Calculated properties

ωB97M-V//r2SCAN+rVV10 predicts that the reaction O-H* + Ru(EtCp)2 → O-Ru(EtCp)* + EtCpH (Ru(EtCp)2 = bis(ethylcyclopentadienyl)ruthenium) at a full inhibitor layer of 1,3-diisopropylimidazol-2-ylidene (bound by IiPr + H* → C9H17N2*; 0.7 per nm²) on methyl-functionalized amorphous SiO$_2$ (model of SiOCH) with 2.8 Si-CH$_3$/nm² and 1.4 OH/nm² (in-plane cell area 1.45 nm²) (remark: not checked against measurements; one patch of a glass that a learned potential made; the slab may have a lower form) has a transition-state energy (relative to the separated reactants) of 2.27 eV, an activation barrier (from the adsorbed state) of 3.23 eV, a shift of the transition-state energy by the inhibitor (inhibited less uninhibited surface, each at its best site) of 0.83 eV, a reaction energy (from the separated reactants to the adsorbed products) of 1.49 eV and a reaction energy (from the separated reactants to the separated products) of 2.73 eV.